Simulation summary

| crystal | case | functional | remark | standard Gibbs energy change (ΔG°, 25 °C) [kJ mol⁻¹] |
|---|---|---|---|---|
| the aqueous conversion of [Si(C2O4)2(OH)(H2O)]⁻ (octahedral, singlet, ligand bound by 4 carboxyl O) to [Si(C2HO4)(C2O4)(OH)2]⁻ (trigonal bipyramidal, singlet, ligand bound by 3 carboxyl O, protonated at carboxyl O) | balanced by liquid water; ligand, in any protonation state: oxalate | LC-ωPBE-D3(BJ)/SMD//B3LYP-D4 with no outer waters | not checked against measurements | 14.1 |
| the aqueous conversion of [ZnI(H2O)5]⁺ (octahedral, singlet) to [ZnI(H2O)3]⁺ (tetrahedral, singlet) | balanced by liquid water | ωB97M-V/SMD//B3LYP-D4 with no outer waters | not checked against measurements | 1.2 |
| the aqueous conversion of [Cu(H3SiO4)2(H2O)4] (octahedral, doublet, ligand bound by 2 O, protonated at O ×6) to [Cu(H3SiO4)2(H2O)3] (square pyramidal, doublet, ligand bound by 2 O, protonated at O ×6) | balanced by liquid water; ligand, in any protonation state: silicate | r2SCAN-D4/SMD//B3LYP-D4 with no outer waters | not checked against measurements | -14.1 |
| the aqueous conversion of [HfCl5(H2O)]⁻ (octahedral, singlet) to [HfCl5(H2O)2]⁻ (pentagonal bipyramidal, singlet) | balanced by liquid water | PBE0-D3(BJ)/SMD//B3LYP-D4 with no outer waters | not checked against measurements | 28.8 |
| the aqueous conversion of [Ni(C2H3O2)(OH)(H2O)4] (octahedral, triplet, ligand bound by 1 carboxyl O) to [Ni(C2H3O2)(OH)(H2O)3] (octahedral, triplet, ligand bound by 2 carboxyl O) | balanced by liquid water; ligand, in any protonation state: acetate | PBE0-D3(BJ)/SMD//B3LYP-D4 with no outer waters | not checked against measurements | -2.8 |
| aqueous conversion of [WO2(C3H3O4)(OH)(H2O)] (distorted octahedral, singlet, ligand bound by 2 carboxyl O, protonated at carboxyl O) to [WO2(C3H3O4)(OH)(H2O)] (octahedral, singlet, ligand bound by 2 carboxyl O, protonated at carboxyl O) | ligand, in any protonation state: malonate | PBE0-D3(BJ)/SMD//B3LYP-D4 with no outer waters | not checked against measurements | 11.2 |
| the aqueous conversion of [La(OH)(H2O)7]²⁺ (dodecahedral, singlet) to [La(OH)(H2O)6]²⁺ (pentagonal bipyramidal, singlet) | balanced by liquid water | LC-ωPBE-D3(BJ)/SMD//B3LYP-D4 with no outer waters | not checked against measurements | -0.9 |
| aqueous conversion of [Ti(C7H4O3)(OH)2(H2O)2] (distorted octahedral, singlet, ligand bound by 1 carboxyl O and 1 phenolic O) to [Ti(C7H5O3)(OH)3] (trigonal bipyramidal, singlet, ligand bound by 1 carboxyl O and 1 phenolic O, protonated at carboxyl O) | balanced by liquid water; ligand, in any protonation state: salicylate | PBE0-D3(BJ)/SMD//B3LYP-D4 with no outer waters | not checked against measurements | 4.3 |
| the aqueous conversion of [Zn(C2H8N2)(OH)(H2O)2]⁺ (distorted trigonal bipyramidal, singlet, ligand bound by 2 amine N) to [Zn(C2H8N2)(OH)(H2O)]⁺ (tetrahedral, singlet, ligand bound by 2 amine N) | balanced by liquid water; ligand, in any protonation state: ethylenediamine | ωB97M-V/SMD//B3LYP-D4 with no outer waters | not checked against measurements | -6.0 |
| aqueous conversion of [NbO(NO3)(OH)2(H2O)2] (distorted octahedral, singlet, ligand bound by 1 O) to [NbO(NO3)(OH)2(H2O)] (octahedral, singlet, ligand bound by 2 O) | balanced by liquid water; ligand, in any protonation state: nitrate | ωB97M-V/SMD//B3LYP-D4 with no outer waters | not checked against measurements | -0.3 |
| aqueous conversion of [Hf(C2H4NO2)(OH)3(H2O)2] (distorted pentagonal bipyramidal, singlet, ligand bound by 1 O on N and 1 carbonyl O, protonated at amide N) to [Hf(C2H4NO2)(OH)3] (trigonal bipyramidal, singlet, ligand bound by 1 O on N and 1 carbonyl O, protonated at amide N) | balanced by liquid water; ligand, in any protonation state: acetohydroxamate | LC-ωPBE-D3(BJ)/SMD//B3LYP-D4 with no outer waters | not checked against measurements | -11.9 |
| aqueous conversion of [Hf(NH3)(OH)2(H2O)5]²⁺ (dodecahedral, singlet) to [Hf(NH3)(OH)2(H2O)4]²⁺ (pentagonal bipyramidal, singlet) | water gained or lost referenced to the liquid | PBE0-D3(BJ)/SMD//B3LYP-D4 with no outer waters | not checked against measurements | -20.7 |
| aqueous conversion of [VCl(H2O)5]²⁺ (octahedral, triplet) to [VCl(H2O)6]²⁺ (capped trigonal prismatic, triplet) | water gained or lost referenced to the liquid | r2SCAN-D4/SMD//B3LYP-D4 with no outer waters | not checked against measurements | 34.7 |
| aqueous conversion of [MoF2(OH)3(H2O)]⁻ (distorted octahedral, triplet) to [MoOF2(OH)(H2O)]⁻ (trigonal bipyramidal, singlet) | water gained or lost referenced to the liquid | PBE0-D3(BJ)/SMD//B3LYP-D4 with no outer waters | not checked against measurements | 45.7 |
| aqueous conversion of [Ge(C3H2O4)2(H2O)2] (octahedral, singlet, ligand bound by 4 carboxyl O) to [Ge(C3H3O4)2(OH)2(H2O)] (trigonal bipyramidal, singlet, ligand bound by 2 carboxyl O, protonated at carboxyl O ×2) | balanced by liquid water; ligand, in any protonation state: malonate | LC-ωPBE-D3(BJ)/SMD//B3LYP-D4 with no outer waters | not checked against measurements | 24.0 |
| aqueous conversion of [TiOF3(OH)]²⁻ (distorted square pyramidal, singlet) to [TiF3(OH)3]²⁻ (octahedral, singlet) | water gained or lost referenced to the liquid | r2SCAN-D4/SMD//B3LYP-D4 with no outer waters | not checked against measurements | 11.8 |
| aqueous conversion of [VO2(C4H6O6)(H2O)3]⁺ (distorted octahedral, singlet, ligand bound by 1 carboxyl O, protonated at alcohol O ×2 and carboxyl O ×2) to [VO(C4H5O6)(OH)(H2O)2]⁺ (trigonal bipyramidal, singlet, ligand bound by 1 alcohol O, protonated at alcohol O and carboxyl O ×2) | balanced by liquid water; ligand, in any protonation state: L-tartrate | r2SCAN-D4/SMD//B3LYP-D4 with no outer waters | not checked against measurements | -10.6 |
| aqueous conversion of [Fe(C6H5O7)(OH)(H2O)2]⁻ (octahedral, sextet, ligand bound by 1 alcohol O and 2 carboxyl O, protonated at carboxyl O) to [Fe(C6H5O7)(OH)(H2O)]⁻ (trigonal bipyramidal, sextet, ligand bound by 1 alcohol O and 2 carboxyl O, protonated at carboxyl O) | balanced by liquid water; ligand, in any protonation state: citrate | LC-ωPBE-D3(BJ)/SMD//B3LYP-D4 with no outer waters | not checked against measurements | 1.3 |
| aqueous conversion of [MoF2(OH)3(H2O)]⁻ (distorted octahedral, triplet) to [MoF2(OH)3]⁻ (trigonal bipyramidal, triplet) | water gained or lost referenced to the liquid | PBE0-D3(BJ)/SMD//B3LYP-D4 with no outer waters | not checked against measurements | -16.5 |
| aqueous conversion of [Bi(C6H5O7)(H2O)4] (distorted capped trigonal prismatic, singlet, ligand bound by 1 alcohol O and 2 carboxyl O, protonated at carboxyl O) to [Bi(C6H5O7)(H2O)3] (octahedral, singlet, ligand bound by 1 alcohol O and 2 carboxyl O, protonated at carboxyl O) | balanced by liquid water; ligand, in any protonation state: citrate | r2SCAN-D4/SMD//B3LYP-D4 with no outer waters | not checked against measurements | -3.2 |
| aqueous conversion of [Ga(C3H7NO2)(OH)(H2O)4]²⁺ (octahedral, singlet, ligand bound by 1 carboxyl O, protonated at amine N) to [Ga(C3H7NO2)(OH)(H2O)3]²⁺ (octahedral, singlet, ligand bound by 2 carboxyl O, protonated at amine N) | balanced by liquid water; ligand, in any protonation state: β-alaninate | LC-ωPBE-D3(BJ)/SMD//B3LYP-D4 with no outer waters | not checked against measurements | -0.1 |
| aqueous conversion of [Cr(C2H4NO2)(H2O)4]²⁺ (octahedral, quartet, ligand bound by 1 amine N and 1 carboxyl O) to [Cr(C2H5NO2)(OH)(H2O)4]²⁺ (octahedral, quartet, ligand bound by 1 carboxyl O, protonated at amine N) | balanced by liquid water; ligand, in any protonation state: glycinate | ωB97M-V/SMD//B3LYP-D4 with 12 explicit outer waters and a learned potential's vibrations | not checked against measurements; unsure by about 10 kJ/mol | 1.0 |
| the aqueous conversion of [ZnF3(H2O)2]⁻ (trigonal bipyramidal, singlet) to [ZnF3(H2O)]⁻ (tetrahedral, singlet) | balanced by liquid water | PBE0-D3(BJ)/SMD//B3LYP-D4 with no outer waters | not checked against measurements | -14.2 |
| aqueous conversion of [Pb(H3SiO4)(H2O)3]⁺ (distorted seesaw, singlet, ligand bound by 1 O, protonated at O ×3) to [Pb(H3SiO4)(H2O)2]⁺ (trigonal pyramidal, singlet, ligand bound by 1 O, protonated at O ×3) | balanced by liquid water; ligand, in any protonation state: silicate | r2SCAN-D4/SMD//B3LYP-D4 with no outer waters | not checked against measurements | -1.1 |